Simulation summary

When MgIn2Se2Te2 (C2) is calculated with PET-OMat-S (machine-learned potential), the volume is 33.3 Å³/atom.
When HgNO3I (Pnma) is calculated with HSE06+D3, the volume is 21.0 Å³/atom.
We ran PBEsol on Ba2Zn2PAsO (Cm) and found that its volume is 21.5 Å³/atom.
When CaZrV2O8 (I-4m2) is calculated with r2SCAN+D3(BJ)-ATM, the volume is 12.5 Å³/atom.
We ran HSE06 on TiZr8 (P6/mmm) and found that its volume is 22.3 Å³/atom.
We ran LDA on Ba3Au (R-3m) and found that its volume is 43.9 Å³/atom.
We ran r2SCAN on MgLa2 (Cmcm) and found that its volume is 33.9 Å³/atom.
When LaCo2Ga5 (Immm) is calculated with SOGGA, the volume is 16.2 Å³/atom.